Computed values

We ran scalar-relativistic r2SCAN on an isolated pair of neutral Br and Re atoms (lowest electronic state found, positive if the Re end is positive) and found that its dipole moment at a separation of 0.35 Å is -1.41 D, its dipole moment at a separation of 0.4 Å is 0.43 D, its dipole moment at a separation of 0.45 Å is 0.16 D, its dipole moment at a separation of 0.5 Å is -3.87 D, its dipole moment at a separation of 0.6 Å is -3.68 D and its dipole moment at a separation of 0.7 Å is -3.07 D.

We ran PBE0-D3(BJ) on gaseous SiCl3 and found that its total dipole moment is 0.56 D, its energy of the highest occupied molecular orbital is -7.11 eV, its calculated E_gap (HOMO-LUMO) is 3.62 eV, its zero-point vibrational energy is 13.2 kJ/mol, its standard entropy S° at 298 K is 320 J/(mol K) and its harmonic IR peak position of the most intense band is 586 cm⁻¹.

When gaseous NbCl4(NEtMe) is calculated with PBE0-D3(BJ), the total dipole moment is 5.14 D, the energy of the highest occupied molecular orbital is -7.95 eV, the calculated E_gap (HOMO-LUMO) is 4.45 eV, the zero-point vibrational energy is 304.6 kJ/mol, the standard entropy S° at 298 K is 500 J/(mol K) and the harmonic IR peak position of the most intense band is 377 cm⁻¹.

We ran ωB97M-V without VV10//ωB97X-D3(BJ) on gaseous GaMeEt (name: ethyl(methyl)gallium) and found that its total dipole moment is 0.52 D.

When gaseous Ge(SMe)4 is calculated with PBE0-D3(BJ), the total dipole moment is 0.01 D, the energy of the highest occupied molecular orbital is -6.86 eV, the calculated E_gap (HOMO-LUMO) is 5.82 eV, the zero-point vibrational energy is 413.6 kJ/mol, the standard entropy S° at 298 K is 529 J/(mol K) and the harmonic IR peak position of the most intense band is 410 cm⁻¹.

We ran scalar-relativistic r2SCAN on an isolated pair of neutral Ca and Co atoms (lowest electronic state found, positive if the Co end is positive) and found that its dipole moment at a separation of 0.2 Å is 1.42 D, its dipole moment at a separation of 0.25 Å is -3.59 D, its dipole moment at a separation of 0.3 Å is -3.61 D, its dipole moment at a separation of 0.35 Å is -3.73 D, its dipole moment at a separation of 0.4 Å is 1.61 D and its dipole moment at a separation of 0.45 Å is 0.39 D.

When gaseous Hf(OSi(CH3)(OSiH3)2)(MeCp)2(CH3) is calculated with ωB97X-D3(BJ), the permanent dipole moment is 2.45 D.

When gaseous In(CH2tBu)(acac)(Me) (CH2tBu has SMILES CC(C)(C)[CH2-]) (from the crystal with space group P21/c, 4 formula units per primitive cell) is calculated with rev-vdW-DF2, the total dipole moment is 1.58 D, the mean bond length ⟨d(In–O)⟩ is 2.201 Å and the mean bond length ⟨d(In–C)⟩ is 2.169 Å.

When an isolated neutral N–Fe atom pair (lowest-lying state found, taken as positive with the positive pole at Fe) is calculated with scalar-relativistic r2SCAN, the dipole moment at a separation of 0.4 Å is -0.08 D, the dipole moment at a separation of 0.45 Å is -0.51 D, the dipole moment at a separation of 0.5 Å is -0.78 D, the dipole moment at a separation of 0.6 Å is -2.61 D, the dipole moment at a separation of 0.7 Å is -3.09 D and the dipole moment at a separation of 0.8 Å is -2.84 D.

When an isolated neutral Sc–Ru atom pair (lowest-lying state found, taken as positive with the positive pole at Ru) is calculated with scalar-relativistic r2SCAN, the dipole moment at a separation of 0.25 Å is 1.95 D, the dipole moment at a separation of 0.3 Å is 1.20 D, the dipole moment at a separation of 0.35 Å is -0.92 D, the dipole moment at a separation of 0.4 Å is -1.78 D, the dipole moment at a separation of 0.45 Å is -4.10 D and the dipole moment at a separation of 0.5 Å is -4.82 D.

When gaseous SiH3N(CH2)(CH3) is calculated with ωB97X-D3(BJ), the permanent dipole moment is 0.97 D.

We ran PBE0-D3(BJ) on gaseous Ir(C5Me5)(cod) (cod: 1,5-cyclooctadiene) and found that its total dipole moment is 2.15 D, its energy of the highest occupied molecular orbital is -5.20 eV, its calculated E_gap (HOMO-LUMO) is 4.89 eV, its zero-point vibrational energy is 1065.6 kJ/mol, its standard entropy S° at 298 K is 607 J/(mol K) and its harmonic IR peak position of the most intense band is 3004 cm⁻¹.

When gaseous BMe2(SH) is calculated with PBE0-D3(BJ), the total dipole moment is 1.16 D, the energy of the highest occupied molecular orbital is -7.85 eV, the calculated E_gap (HOMO-LUMO) is 7.41 eV, the zero-point vibrational energy is 228.8 kJ/mol, the standard entropy S° at 298 K is 326 J/(mol K) and the harmonic IR peak position of the most intense band is 1116 cm⁻¹.

When gaseous Rh(C5Me5) (name: (pentamethylcyclopentadienyl)rhodium) is calculated with ωB97M-V without VV10//ωB97X-D3(BJ), the total dipole moment is 0.90 D.

When gaseous TiF4(OH2) (name: aquatetrafluorotitanium) is calculated with ωB97M-V without VV10//ωB97X-D3(BJ), the total dipole moment is 4.30 D.

When an isolated pair of neutral C and K atoms (lowest electronic state found, positive if the K end is positive) is calculated with scalar-relativistic r2SCAN, the dipole moment at a separation of 1.4 Å is 5.69 D, the dipole moment at a separation of 1.5 Å is 5.87 D, the dipole moment at a separation of 1.6 Å is 6.03 D, the dipole moment at a separation of 1.8 Å is 5.44 D, the dipole moment at a separation of 2 Å is 6.70 D and the dipole moment at a separation of 2.2 Å is 7.67 D.